Simulation summary

methylated amorphous SiO2 as a model for SiOCH, with 2.8 Si–CH3 nm⁻² and 1.4 OH nm⁻², reaction O-H* + Ru(EtCp)2 → O-Ru(EtCp)* + EtCpH (Ru(EtCp)2 = bis(ethylcyclopentadienyl)ruthenium) at a full inhibitor layer of hexamethyldisilazane (bound by SiMe3(NHSiMe3) + H* → SiC3H9* + SiC3H11N; 0.7 per nm²), in-plane cell area 1.45 nm² / r²SCAN+rVV10 (remark: one patch of a glass that a learned potential made; the slab may have a lower form) / Bader charge on the reacting O atom in the transition state -1.45 e / Bader charge on the reacting H atom in the transition state 0.42 e / Bader charge on the reacting Ru atom in the transition state 0.79 e / Bader charge on the reacting C atom in the transition state -0.19 e